First-principles data

Formula & Symmetry & System & Functional & E$_{vac}$ − E$_{VBM}$ [eV] \\
\hline
(010)-oriented double perovskite Sr$_2$ScNbO$_6$ surface & P2$_1$/c & 8.5 Å slab & rev-vdW-DF2 & 6.11 \\